First-principles data

Within LDA, the lithium molybdenum telluride Li<sub>2</sub>MoTe<sub>4</sub> (space group I-42m) (at 1 GPa) is found to have a calculated bandgap energy of 0.00 eV.

Pt<sub>2</sub>Ge<sub>2</sub>TeSe (space group P2<sub>1</sub>) (-2% uniaxial strain along [010]) was studied in GGA-PBEsol, where its calculated bandgap energy equals 0.20 eV.

Within HSE06, UCuP2 (space group I4/mmm) is found to have a calculated bandgap energy of 0.00 eV.

Within GGA-PBEsol, HfZrTi<sub>2</sub>Cu<sub>4</sub>Si<sub>8</sub> (space group I4mm) (+3% shear strain between [110] and [001]) is found to have a calculated bandgap energy of 0.00 eV.

HfZr<sub>2</sub>S<sub>2</sub>Te<sub>4</sub> (space group Cm) (+1.2% biaxial strain in the (001) plane) was studied in HSE06+D3(BJ), where its calculated bandgap energy equals 0.30 eV.

Within GGA-PBEsol, L12 TaRh<sub>3</sub> is found to have a calculated bandgap energy of 0.00 eV.

Within r²SCAN, the Cd-La-Zr compound Cd<sub>3</sub>LaZr<sub>2</sub> (space group P4/mmm) is found to have a calculated bandgap energy of 0.00 eV.

C12H16CdN2O8 (space group C2/m) was studied in HSE06+D3(BJ), where its calculated bandgap energy equals 4.90 eV.